DFT results

formula  space group  method  plasma energy [eV]  root-mean-square Fermi velocity [×10⁵ m/s]  product of resistivity and mean free path [×10⁻¹⁶ Ω m²]  smallest principal plasma frequency [eV]  maximum Drude plasma frequency [eV]  product of bulk resistivity and mean free path (ρ0λ) along the optimal axis [×10⁻¹⁶ Ω m²]
Y₃Ge₃Si₂  P6̄2m  r2SCAN  3.57  4.69  19.8  3.50  3.69  17.4